Zn₂CdMg₂O₅ in R3m, +3% uniaxial strain along [0001], other dimensions held by DFT-HSE06 => calculated band gap 2.0 eV
InBN2 in R3m, at 2.5 GPa by DFT-PBEsol => lattice constant a 3.026 Å, lattice constant c 15.47 Å, density 6.240 g/cm³, mean distance to the nearest neighbour 1.693 Å, shortest distance from N to its first shell of neighbours 1.448 Å, longest distance from N to its first shell of neighbours 1.822 Å
HgCd₂SeTe₂ in P3m1, +1.5% biaxial strain in the (0001) plane, other dimensions held by DFT-r2SCAN => energy relative to the unstrained cell 3.889 meV/atom, mean in-plane stress, positive in tension 1.363 GPa
elpasolite LaLiCs₂I₆ by SevenNet-0 (machine-learned potential) => volume 46 Å³ per atom